- NH2O⁻-induced splitting of SiH(GeH3)(OH)-GeH3 (SiGe model cluster) at its Si–Ge bond under aqueous conditions, 3 further explicit waters, etchant at 1 mol/L, an alternative to the lowest path found, associative path: ωB97M-V/C-PCM//B3LYP-D4 (remark: this method missed its lab check; ωB97M-V's barriers for Ge and SiGe are far above those from measured etch rates) ΔG‡(25 °C, largest rise from reactants or any earlier minimum) 51.4 kJ mol⁻¹
- aqueous cleavage of the Ge-O bond of Ge(GeH3)3-OH (a cluster model of germanium) by HF2⁻, 3 further explicit waters, etchant at 1 mol/L, an alternative to the lowest path found, associative path: ωB97M-V/C-PCM//B3LYP-D4 (remark: this method missed its lab check; rough, as a constrained structure stands in for a saddle) ΔG‡(25 °C, largest rise from reactants or any earlier minimum) 61.0 kJ mol⁻¹
- aqueous reaction of water with the SiO2 model cluster SiF3-OSi(OH)3 that breaks the Si–O bond, no further explicit waters, etchant at 1 mol/L, associative path: LC-ωPBE-D3(BJ)/SMD//B3LYP-D4 (remark: this method missed its lab check) ΔG‡(25 °C, largest rise from reactants or any earlier minimum) 112.6 kJ mol⁻¹, log10 of the Eyring rate constant per bond (s⁻¹) in pure water at 25 °C -6.9
- aqueous oxidation of the Si-H bond of Si-H at a corner of a ten-atom cage cut from silicon and capped with H, as on a (111) face (a cluster model of silicon) by H2O2 with HF, 3 further explicit waters, etchant at 1 mol/L, its parts already together, one-step oxidation: ωB97M-V/SMD//B3LYP-D4 (remark: this method missed its lab check) ΔG‡(25 °C, largest rise from reactants or any earlier minimum) 144.7 kJ mol⁻¹, log10 of the Eyring rate constant per bond (s⁻¹) at 25 °C and 1 M preassociated etchant -12.6
- Ta–O bond cleavage in TaO(OH)2-OTaO(OH)2 (a cluster model of Ta2O5) by HCl in aqueous solution, 3 further explicit waters, etchant at 1 mol/L, its parts already together, a path on which the metal first binds the new group: ωB97M-V/C-PCM//B3LYP-D4 (remark: this method missed its lab check; rough, as its top isn't a saddle; the metal has fewer neighbors than in many solids, so may react far more easily than its film; the metal may hold too few waters; ωB97M-V's barriers on metals are below measured ones; forms with a further bridge, which can be much lower, were left out) Δ‡G at 25 °C (greatest increase from the reactants or any preceding local minimum, counting those off the path) 94.6 kJ mol⁻¹, log10 of the Eyring rate constant per bond (s⁻¹) at 25 °C and 1 M preassociated etchant -3.8
- the aqueous cleavage of the Si-C bond of SiF3-C6H5 (a cluster model of a low-k film, as made or after a plasma) by F⁻, 3 further explicit waters, etchant at 1 mol/L, an alternative to the lowest path found, associative path: ωB97M-V/SMD//B3LYP-D4 (remark: this method missed its lab check; rough, as a constrained structure stands in for a saddle) ΔG‡(25 °C, largest rise from reactants or any earlier minimum) 121.8 kJ mol⁻¹
- W–N bond scission in WO2(OH)-NHWO2OH (oxidized W nitride surface cluster) by aqueous HF in the presence of H3O⁺, 3 further explicit waters, etchant at 1 mol/L, its parts already together, an alternative to the lowest path found, a path on which the metal first binds the new group: ωB97M-V/C-PCM//B3LYP-D4 (remark: this method missed its lab check; the metal has fewer neighbors than in many solids, so may react far more easily than its film; the metal may hold too few waters; ωB97M-V's barriers on metals are below measured ones; forms with a further bridge, which can be much lower, were left out) ΔG‡(25 °C, largest rise from reactants or any earlier minimum) 23.3 kJ mol⁻¹
- the aqueous cleavage of the Si-O bond of Si(OSiH3)(CH3)2-OSiH3 (a cluster model of a low-k organosilicate) by acid hydrolysis with H3O⁺, 3 further explicit waters, etchant at 1 mol/L, an alternative to the lowest path found, associative path: ωB97M-V/SMD//B3LYP-D4 (remark: this method missed its lab check; probably too high, as the hydronium must stay beside the bond) ΔG‡(25 °C, largest rise from reactants or any earlier minimum) 91.1 kJ mol⁻¹
- NH2O⁻-induced splitting of Si(OSiH3)3-OH (SiO2 model cluster) at its Si–O bond under aqueous conditions, 3 further explicit waters, etchant at 1 mol/L, associative path: ωB97M-V/C-PCM//B3LYP-D4 (remark: this method missed its lab check) ΔG‡(25 °C, largest rise from reactants or any earlier minimum) 87.2 kJ mol⁻¹, lg(k/s⁻¹) per bond from Eyring theory at 25 °C and c(etchant) = 1 mol/L -2.5
- SiF3-N(SiH3)2 + H2O reaction in aqueous solution (Si–N cleavage, silicon nitride cluster model), 2 further explicit waters, in pure water, an alternative to the lowest path found, associative path: LC-ωPBE-D3(BJ)/SMD//B3LYP-D4 (remark: this method missed its lab check; ωB97M-V's Si-N barriers are far below those from measured etch rates) ΔG‡(25 °C, largest rise from reactants or any earlier minimum) 47.8 kJ mol⁻¹
- the aqueous cleavage of the Si-N bond of SiF3-NHSiH3 (a cluster model of silicon nitride) by HF, 4 further explicit waters, etchant at 1 mol/L, an alternative to the lowest path found, associative path: PBE0-D3(BJ)/SMD//B3LYP-D4 (remark: this method missed its lab check; ωB97M-V's Si-N barriers are far below those from measured etch rates) ΔG‡(25 °C, largest rise from reactants or any earlier minimum) 42.5 kJ mol⁻¹
- aqueous oxidation of the Si-H bond of Si-H on the dimer of a nine-atom cage cut from Si(100) and capped with H (a cluster model of silicon) by H2O2 with NH3, 3 further explicit waters, etchant at 1 mol/L, its parts already together, multistep oxidation: r²SCAN-D4/SMD//B3LYP-D4 (remark: this method missed its lab check) ΔG‡(25 °C, largest rise from reactants or any earlier minimum) 64.5 kJ mol⁻¹, log10 of the Eyring rate constant per bond (s⁻¹) at 25 °C and 1 M preassociated etchant 1.5
- HF2⁻-induced splitting of Y(OH)2(H2O)-OY(OH)2(H2O) (Y2O3 model cluster) at its Y–O bond under aqueous conditions, 3 further explicit waters, etchant at 1 mol/L, a path on which the metal first binds the new group: PBE0-D3(BJ)/SMD//B3LYP-D4 (remark: this method missed its lab check; the metal has fewer neighbors than in many solids, so may react far more easily than its film; the metal may hold too few waters; ωB97M-V's barriers on metals are below measured ones; forms with a further bridge, which can be much lower, were left out) ΔG‡(25 °C, largest rise from reactants or any earlier minimum) 30.6 kJ mol⁻¹, lg(k/s⁻¹) per bond from Eyring theory at 25 °C and c(etchant) = 1 mol/L 7.4
- the aqueous cleavage of the Sc-N bond of ScF2(H2O)-NHSc(OH)2(H2O) (a cluster model of ScN) by H3PO4, 3 further explicit waters, etchant at 1 mol/L, a path on which the metal first binds the new group: ωB97M-V/C-PCM//B3LYP-D4 (remark: this method missed its lab check; the metal has fewer neighbors than in many solids, so may react far more easily than its film; the metal may hold too few waters; ωB97M-V's barriers on metals are below measured ones; forms with a further bridge, which can be much lower, were left out) Δ‡G at 25 °C (greatest increase from the reactants or any preceding local minimum, counting those off the path) 66.4 kJ mol⁻¹, lg(k/s⁻¹) per bond from Eyring theory at 25 °C and c(etchant) = 1 mol/L 1.2
- water-induced Si–F scission in Si(OH)3-F under aqueous conditions, 1 further explicit water, in pure water, associative path: ωB97M-V/SMD//B3LYP-D4 (remark: this method missed its lab check) ΔG‡(25 °C, largest rise from reactants or any earlier minimum) 95.4 kJ mol⁻¹, log10 of the Eyring rate constant per bond (s⁻¹) in pure water at 25 °C -3.9
- the aqueous oxidation of the Si-H bond of SiH(NH2)2-H (a cluster model of hydrogen-rich nitride or polysilazane) by HO2⁻, 3 further explicit waters, etchant at 1 mol/L, an alternative to the lowest path found, multistep oxidation: ωB97M-V/C-PCM//B3LYP-D4 (remark: this method missed its lab check; probably too high, as this functional overestimates saddles with a long O-O bond) ΔG‡(25 °C, largest rise from reactants or any earlier minimum) 58.3 kJ mol⁻¹
- Si–O scission (cluster: Si(CH3)(OH)2-OSi(OH)3, model for: low-k SiCOH, etchant: aq. H3PO4 with H3O⁺), 3 further explicit waters, etchant at 1 mol/L, its parts already together, an alternative to the lowest path found, associative path: PBE0-D3(BJ)/SMD//B3LYP-D4 (remark: this method missed its lab check) ΔG‡(25 °C, largest rise from reactants or any earlier minimum) 80.5 kJ mol⁻¹
- wet-etch cleavage of the Si-C bond of SiF3-CH2OH by OH⁻ in water (cluster stand-in for an as-deposited or plasma-exposed low-k film), 3 further explicit waters, etchant at 1 mol/L, associative path: PBE0-D3(BJ)/SMD//B3LYP-D4 (remark: this method missed its lab check) ΔG‡(25 °C, largest rise from reactants or any earlier minimum) 135.8 kJ mol⁻¹, lg(k/s⁻¹) per bond from Eyring theory at 25 °C and c(etchant) = 1 mol/L -11.0
- Si-H bond of Si(OSiH3)3-H, a model cluster for native silicon oxide, oxidized by aqueous Br2, 3 further explicit waters, etchant at 1 mol/L, one-step oxidation: r²SCAN-D4/SMD//B3LYP-D4 (remark: this method missed its lab check) ΔG‡(25 °C, largest rise from reactants or any earlier minimum) 56.9 kJ mol⁻¹, lg(k/s⁻¹) per bond from Eyring theory at 25 °C and c(etchant) = 1 mol/L 2.8
- aqueous cleavage of the Si-As bond of SiF3-AsH2 (a cluster model of arsenic-doped silicon) by HF, 3 further explicit waters, etchant at 1 mol/L, an alternative to the lowest path found, associative path: ωB97M-V/SMD//B3LYP-D4 (remark: this method missed its lab check; a structure keeps a stray imaginary mode) ΔG‡(25 °C, largest rise from reactants or any earlier minimum) 47.8 kJ mol⁻¹
- OH⁻-induced splitting of WO2(OH)-OWO2OH (WO3 model cluster) at its W–O bond under aqueous conditions, 3 further explicit waters, etchant at 1 mol/L, hydrolysis: PBE0-D3(BJ)/SMD//B3LYP-D4 (remark: this method missed its lab check; the vibrations don't confirm a saddle; the metal has fewer neighbors than in many solids, so may react far more easily than its film; the metal may hold too few waters; ωB97M-V's barriers on metals are below measured ones; forms with a further bridge, which can be much lower, were left out) ΔG‡(25 °C, largest rise from reactants or any earlier minimum) 41.1 kJ mol⁻¹, lg(k/s⁻¹) per bond from Eyring theory at 25 °C and c(etchant) = 1 mol/L 5.6
- HF/HCl cleavage of the Si-O bond in Si(OH)F2-OH in water, 3 further explicit waters, etchant at 1 mol/L, its parts already together, associative path: ωB97M-V/SMD//B3LYP-D4 (remark: this method missed its lab check) ΔG‡(25 °C, largest rise from reactants or any earlier minimum) 39.7 kJ mol⁻¹, log10 of the Eyring rate constant per bond (s⁻¹) at 25 °C and 1 M preassociated etchant 5.8
- Si-O bond breaking by acid hydrolysis (H3O⁺, aqueous) in the SiF3-OSiH3 cluster model of SiO2, 4 further explicit waters, etchant at 1 mol/L, associative path: PBE0-D3(BJ)/SMD//B3LYP-D4 (remark: this method missed its lab check; probably too high, as the hydronium must stay beside the bond) ΔG‡(25 °C, largest rise from reactants or any earlier minimum) 53.9 kJ mol⁻¹, lg(k/s⁻¹) per bond from Eyring theory at 25 °C and c(etchant) = 1 mol/L 3.4
- OH⁻-induced splitting of Si(OH)3-Ge(SiH3)3 (SiGe model cluster) at its Si–Ge bond under aqueous conditions, 3 further explicit waters, etchant at 1 mol/L, associative path: ωB97M-V/SMD//B3LYP-D4 (remark: this method missed its lab check; ωB97M-V's barriers for Ge and SiGe are far above those from measured etch rates) ΔG‡(25 °C, largest rise from reactants or any earlier minimum) 56.5 kJ mol⁻¹, lg(k/s⁻¹) per bond from Eyring theory at 25 °C and c(etchant) = 1 mol/L 2.9, log k_2 (Eyring, per bond, k_2 in M⁻¹ s⁻¹, 25 °C, infinite dilution) 6.4
- F⁻-induced Si–C bond scission in Si(OH)3–CH3 (low-k SiCOH cluster model) in aqueous solution, 4 further explicit waters, etchant at 1 mol/L, associative path: r²SCAN-D4/SMD//B3LYP-D4 (remark: this method missed its lab check) ΔG‡(25 °C, largest rise from reactants or any earlier minimum) 144.1 kJ mol⁻¹, lg(k/s⁻¹) per bond from Eyring theory at 25 °C and c(etchant) = 1 mol/L -12.5
- the aqueous cleavage of the Sc-O bond of Sc(OH)2(H2O)-OSi(OH)3 (a cluster model of a silicate of Sc) by H3PO4, 3 further explicit waters, etchant at 1 mol/L, a path on which the metal first binds the new group: PBE0-D3(BJ)/SMD//B3LYP-D4 (remark: this method missed its lab check; the metal has fewer neighbors than in many solids, so may react far more easily than its film; the metal may hold too few waters; ωB97M-V's barriers on metals are below measured ones; forms with a further bridge, which can be much lower, were left out) ΔG‡(25 °C, largest rise from reactants or any earlier minimum) 47.3 kJ mol⁻¹, lg(k/s⁻¹) per bond from Eyring theory at 25 °C and c(etchant) = 1 mol/L 4.5
- Ge–Cl bond cleavage in Ge(OH)3-Cl by HCl in aqueous solution, 3 further explicit waters, etchant at 1 mol/L, its parts already together, associative path: ωB97M-V/C-PCM//B3LYP-D4 (remark: this method missed its lab check) ΔG‡(25 °C, largest rise from reactants or any earlier minimum) 20.4 kJ mol⁻¹, log10 of the Eyring rate constant per bond (s⁻¹) at 25 °C and 1 M preassociated etchant 9.2
- aqueous reaction of water with the SiGe model cluster SiH2(GeH3)-GeH3 that breaks the Si–Ge bond, 6 further explicit waters, in pure water, associative path: LC-ωPBE-D3(BJ)/SMD//B3LYP-D4 (remark: this method missed its lab check; ωB97M-V's barriers for Ge and SiGe are far above those from measured etch rates) ΔG‡(25 °C, largest rise from reactants or any earlier minimum) 115.4 kJ mol⁻¹, log10 of the Eyring rate constant per bond (s⁻¹) in pure water at 25 °C -7.4
- bond-breaking attack by aqueous HF, with H3O⁺ present, on the Zr–O bond of the Zr-silicate model cluster ZrF3–OSi(OH)3, 3 further explicit waters, etchant at 1 mol/L, its parts already together, a path on which the metal first binds the new group: LC-ωPBE-D3(BJ)/SMD//B3LYP-D4 (remark: this method missed its lab check; the metal has fewer neighbors than in many solids, so may react far more easily than its film; the metal may hold too few waters; ωB97M-V's barriers on metals are below measured ones; forms with a further bridge, which can be much lower, were left out) ΔG‡(25 °C, largest rise from reactants or any earlier minimum) 35.7 kJ mol⁻¹, log10 of the Eyring rate constant per bond (s⁻¹) at 25 °C and 1 M preassociated etchant 6.5
- the aqueous oxidation of the Si-Ge bond of SiH(GeH3)2-GeH3 (a cluster model of SiGe) by H2O2 with F⁻, 3 further explicit waters, etchant at 1 mol/L, its parts already together, multistep oxidation: ωB97M-V/SMD//B3LYP-D4 (remark: this method missed its lab check; ωB97M-V's barriers for Ge and SiGe are far above those from measured etch rates) ΔG‡(25 °C, largest rise from reactants or any earlier minimum) 110.2 kJ mol⁻¹, log10 of the Eyring rate constant per bond (s⁻¹) at 25 °C and 1 M preassociated etchant -6.5
- aqueous W–N bond cleavage by H2O2 (O–O bond intact) in the WO2(OH)-NHWO2OH cluster model of an oxidized tungsten nitride surface, 3 further explicit waters, etchant at 1 mol/L, a path on which the metal first binds the new group: r²SCAN-D4/SMD//B3LYP-D4 (remark: this method missed its lab check; the metal has fewer neighbors than in many solids, so may react far more easily than its film; the metal may hold too few waters; ωB97M-V's barriers on metals are below measured ones; forms with a further bridge, which can be much lower, were left out) Δ‡G at 25 °C (greatest increase from the reactants or any preceding local minimum, counting those off the path) 26.9 kJ mol⁻¹, lg(k/s⁻¹) per bond from Eyring theory at 25 °C and c(etchant) = 1 mol/L 8.1
- OH⁻ attack on cluster-modeled low-k organosilicate (Si(OH)3-CH3) in water with Si-C bond rupture, 6 further explicit waters, etchant at 1 mol/L, associative path: LC-ωPBE-D3(BJ)/SMD//B3LYP-D4 (remark: this method missed its lab check; B3LYP-D4 and ωB97M-V disagree, so the saddle may be misplaced) ΔG‡(25 °C, largest rise from reactants or any earlier minimum) 150.6 kJ mol⁻¹, lg(k/s⁻¹) per bond from Eyring theory at 25 °C and c(etchant) = 1 mol/L -13.6